DFT results

Crystal, Space group, Case, Method, Result
monoclinic ZrO2, P21/c, "N on O's site next to Sr on Zr's site, charge -1, at a 3-fold site of O, C1 symmetry", RPBE at r2SCAN's lattice, N–O bond length at the defect 1.526 angstrom
ordered Hf0.5Zr0.5O2, "Pc, No. 7", "defect pair of a tantalum-for-hafnium substitution and a nitrogen-for-oxygen substitution, polar orthorhombic phase, alternating Hf and Zr (001) planes, +2 charge state, 3-fold coordinated O site, C1 symmetry", DFT (r2SCAN), N–O bond length at the defect 1.544 angstrom; total spin magnetic moment 0 μ_B